BiGeAsO6 in No. 146 | HSE | net magnetic moment μ 0.00 μB/atom
BaPd4P4 in No. 87 | r²SCAN | net magnetic moment μ 0.00 μB/atom
KInMo2O8 in P-3m1 | r²SCAN | net magnetic moment μ 0.00 μB/atom
ThAsSe in No. 129 | r²SCAN | net magnetic moment μ 0.00 μB/atom
LuTc4P2 in Cmmm | r²SCAN | net magnetic moment μ 0.00 μB/atom
Ba4N2HI in No. 166 | r2SCAN+rVV10 | net magnetic moment μ 0.00 μB/atom
Li2BaMg2Ge2 in R-3m | r2SCAN+rVV10 | net magnetic moment μ 0.00 μB/atom
CaPd2H in No. 227 | r²SCAN | net magnetic moment μ 0.00 μB/atom
Mo6RuAs in No. 200 | r²SCAN | net magnetic moment μ 0.00 μB/atom
Bi2O3 in No. 15 | r2SCAN+rVV10 | net magnetic moment μ 0.00 μB/atom
LiZr5Sb3 in No. 193 | r²SCAN | net magnetic moment μ 0.00 μB/atom
Tl2WO4 in No. 5 | r²SCAN | net magnetic moment μ 0.00 μB/atom
Mg2TcRuB2 in No. 22 | r²SCAN | net magnetic moment μ 0.00 μB/atom
KIF6 in R-3 | vdW-DF3-opt2 | net magnetic moment μ 0.00 μB/atom
La3Si2As2 in No. 166 | r2SCAN+rVV10 | net magnetic moment μ 0.00 μB/atom
orthoenstatite MgSiO3 | r²SCAN | net magnetic moment μ 0.00 μB/atom